We ran HSE06 on Ca on In's site in bixbyite In2O3 (Ia-3) (charge 0, spin 1/2, on the In site with 6 O at a mean 2.18 Å, about C1 symmetry, nucleus: O with 2 In at 2.16 to 2.23 Å and 1 Ca at 2.42 Å, with the most spin) (remark: a lower, rearranged state exists) and found that its isotropic ¹⁷O hyperfine coupling a is -39.9 MHz, its axial ¹⁷O hyperfine coupling b (A∥ = a + 2b) is -116 MHz, its quadrupole coupling eQVzz/h of ¹⁷O is -13.7 MHz, its field-gradient asymmetry η is 0.29, its net spin on the atom (in its Voronoi cell) is 0.775 electrons and its net s spin on the atom (in its PAW sphere) is 0.011 electrons.
We ran DD-PBE0 on HSE06 geometries on $\mathrm{Au_{Hf}}$ in baddeleyite-type HfO$_2$ (charge -2, spin 1/2, about C1 symmetry, nucleus: O with 3 Hf at 2.08 to 2.22 Å and 1 Au at 2.09 Å, 2.09 Å from the atom with the most spin) and found that its isotropic ¹⁷O hyperfine coupling a is -47.9 MHz, its axial ¹⁷O hyperfine coupling b (A∥ = a + 2b) is -12.6 MHz, its quadrupole coupling eQVzz/h of ¹⁷O is -2.58 MHz and its net spin on the atom (in its Voronoi cell) is 0.074 electrons.
We ran r2SCAN on HSE06 geometries on the $\mathrm{Cl_{O}}$–$\mathrm{v_{Al}}$ center in sapphire (Al$_2$O$_3$) (charge -1, spin 1/2, about C1 symmetry, nucleus: O with 3 Al at 1.88 to 1.95 Å, with the most spin) (remark: in a test radical the isotropic part was over 25% off the all-electron value) and found that its isotropic ¹⁷O hyperfine coupling a is -96.2 MHz and its axial ¹⁷O hyperfine coupling b (A∥ = a + 2b) is -110 MHz.
We ran r2SCAN on HSE06 geometries on the $\mathrm{H_{i}}$–$\mathrm{H_{i}}$ center in quartz (SiO$_2$) (P3$_2$21) (charge -1, spin 1/2, about C2 symmetry, nucleus: O with 2 Si at 1.61 Å, 3.07 Å from the atom with the most spin, mean of 2 alike) (remark: this charge is never the stable one; in a test radical the isotropic part was over 25% off the all-electron value) and found that its isotropic ¹⁷O hyperfine coupling a is -1.52 MHz and its axial ¹⁷O hyperfine coupling b (A∥ = a + 2b) is -0.69 MHz.
We ran DD-PBE0 on HSE06 geometries on the $\mathrm{O_{i}}$–$\mathrm{O_{i}}$ center in monoclinic Ga$_2$O$_3$ (charge -1, spin 1/2, about Ci symmetry, nucleus: O with 4 Ga at 1.98 to 2.13 Å, 2.34 Å from the atom with the most spin, mean of 2 alike) (remark: this charge is never the stable one) and found that its isotropic ¹⁷O hyperfine coupling a is -16.1 MHz, its axial ¹⁷O hyperfine coupling b (A∥ = a + 2b) is -6.43 MHz, its quadrupole coupling eQVzz/h of ¹⁷O is -1.37 MHz and its net spin on the atom (in its Voronoi cell) is 0.034 electrons.
We ran DD-PBE0 on HSE06 geometries on the $\mathrm{O_{N}}$–$\mathrm{v_{N}}$ center in orthorhombic Si$_2$N$_2$O (Cmc2$_1$) (charge +1, spin 1/2, about C1 symmetry, nucleus: O with 2 Si at 1.70 to 1.71 Å, part of the defect, 4.61 Å from the atom with the most spin) (remark: this charge is never the stable one) and found that its isotropic ¹⁷O hyperfine coupling a is -32.3 MHz, its axial ¹⁷O hyperfine coupling b (A∥ = a + 2b) is -3.65 MHz, its quadrupole coupling eQVzz/h of ¹⁷O is 5.75 MHz and its net spin on the atom (in its Voronoi cell) is 0.030 electrons.
We ran r2SCAN on HSE06 geometries on $\mathrm{Os_{Ga}}$ in monoclinic InGaZnO$_4$ (P2/m) (Ga and Zn ordered in rows, charge +2, spin 1/2, about Cs symmetry, nucleus: O with 1 Os at 1.98 Å and 3 In at 2.25 to 2.28 Å, 1.98 Å from the atom with the most spin) (remark: in a test radical the isotropic part was over 25% off the all-electron value) and found that its isotropic ¹⁷O hyperfine coupling a is -7.62 MHz and its axial ¹⁷O hyperfine coupling b (A∥ = a + 2b) is -9.33 MHz.
We ran DD-PBE0 on HSE06 geometries on $\mathrm{Sb_{Hf}}$ in monoclinic HfZrO$_4$ (Pc) (polar orthorhombic phase, Hf and Zr in alternate (001) planes, charge -2, spin 1/2, about C1 symmetry, nucleus: O with 1 Hf at 2.01 Å and 2 Zr at 2.08 to 2.17 Å, 2.17 Å from the atom with the most spin) (remark: this charge is never the stable one; a lower, rearranged state exists) and found that its isotropic ¹⁷O hyperfine coupling a is -1.23 MHz, its axial ¹⁷O hyperfine coupling b (A∥ = a + 2b) is -4.98 MHz, its quadrupole coupling eQVzz/h of ¹⁷O is 0.53 MHz and its net spin on the atom (in its Voronoi cell) is 0.067 electrons.
We ran r2SCAN on HSE06 geometries on the $\mathrm{Ga_{Zn}}$–$\mathrm{v_{Zn}}$ center in ZnO (charge +1, spin 1, about Cs symmetry, nucleus: O with 4 Zn at 1.95 to 1.99 Å, 3.02 Å from the atom with the most spin, mean of 2 alike) (remark: in a test radical the isotropic part was over 25% off the all-electron value) and found that its isotropic ¹⁷O hyperfine coupling a is -2.94 MHz and its axial ¹⁷O hyperfine coupling b (A∥ = a + 2b) is -4.20 MHz.
When the $\mathrm{v_{O}}$–$\mathrm{v_{Zr}}$ center in monoclinic ZrO$_2$ (charge -3, spin 1/2, on the O site with 3 Zr at a mean 2.09 Å, about C1 symmetry, nucleus: O with 4 Zr at 2.12 to 2.28 Å, 4.93 Å from the atom with the most spin) is calculated with DD-PBE0 on HSE06 geometries, the isotropic ¹⁷O hyperfine coupling a is -5.89 MHz, the axial ¹⁷O hyperfine coupling b (A∥ = a + 2b) is -1.10 MHz and the net spin on the atom (in its Voronoi cell) is 0.009 electrons.
We ran DD-PBE0 on HSE06 geometries on a vacancy of O in rutile GeO2 (P42/mnm) (charge +1, spin 1/2, about C2v symmetry, nucleus: O with 3 Ge at 1.85 to 1.95 Å, 3.35 Å from the atom with the most spin, mean of 4 alike) (remark: this charge is never the stable one) and found that its isotropic ¹⁷O hyperfine coupling a is -12.6 MHz, its axial ¹⁷O hyperfine coupling b (A∥ = a + 2b) is -2.31 MHz, its quadrupole coupling eQVzz/h of ¹⁷O is 7.49 MHz and its net spin on the atom (in its Voronoi cell) is 0.019 electrons.